1. tetragonal MgAl2Te4 (I-4, #82): HSE06 theoretical energy band gap 2.94 eV
2. orthorhombic ScIrGe (Pnma, #62): r²SCAN average interband ε2 from 800 to 2500 nm 20.0, mean absorption cross section per unit volume of a small sphere in water at wavelengths from 700 to 1350 nm 3.9 μm² per μm³, mean absorption cross section per unit volume of a small sphere in water at wavelengths from 400 to 700 nm 10.6 μm² per μm³
3. trigonal HfZr2N3 (P-3m1, #164): the Boltzmann equation for a metal (r2SCAN, scaled by Ziman's formula, with PBEsol's spin-orbit correction) electron-phonon resistivity at 77 K in the Ziman approximation 1.88 μΩ-cm
4. Na3Ti8O16 (Pm): r2SCAN, with independent particles extinction coefficient k of the film at 248 nm 1.29, n_film(248 nm) 2.53
5. orthorhombic Ru5Rh3 (Pmm2, #25): r2SCAN+rVV10 mass density 12.56 g/cc, energy relative to competing phases 2 meV/atom, cohesive energy 6.36 eV per atom, Fermi-level density of states 0.91 per eV per atom
6. cubic MnFe2Co (F-43m, #216): r²SCAN magnetic moment per atom 2.63 μB/atom
7. antiperovskite Sr3BiN: r2SCAN+rVV10 enthalpy of formation -1.11 eV per atom
8. trigonal K3Sc(BO3)2 (P-3m1, #164): r2SCAN0 electronic dielectric constant 2.58, lowest optical phonon frequency ω_opt(Γ) 107 cm⁻¹, frequency of the highest optical mode at the Γ point (LO–TO splitting included) 1384 cm⁻¹
9. hexagonal BaSr2Y6O12 (P-6, #174): r²SCAN magnetic moment per atom 0.00 μB/atom
10. cubic Zr3In2N (P4132, #213): r²SCAN enthalpy of formation -0.86 eV per atom
11. Si2BAs (I-42d): HSE06 theoretical energy band gap 0.63 eV
12. tetragonal Ba2ZnN2 (I4/mmm, #139): HSE06 theoretical energy band gap 1.23 eV
13. orthorhombic PdPt4 (Immm, #71): r²SCAN volume per atom 15.2 Å³ per atom
14. BiRhSe (P213), temperature: 600, bands: hse06, carriers: holes, doping: 19: AMSET without the carriers' screening of phonons (r2SCAN's bands fitted to HSE06's, without spin-orbit coupling) fraction of hole scattering due to polar phonons in the pure crystal at 600 K 85 %, polar optical phonon scattering rate of holes in the pure crystal at 600 K 24.8 per ps, AMSET electrical conductivity at 600 K for a hole concentration of 10¹⁹ cm⁻³ 227 S/cm, AMSET-predicted Seebeck coefficient α at nh = 10¹⁹ cm⁻³ and T = 600 K 445 uV/K
15. In4SbTe3 (I4/mmm): Meep, on r2SCAN+rVV10 wire-grid extinction ratio (ER) at λ = 248 nm 21.2 dB, transmittance of the wire-grid polariser at a wavelength of 248 nm 47 %
16. tetragonal Na3Cd5 (I-4m2, #119): r2SCAN+rVV10 incompressibility 34 GPa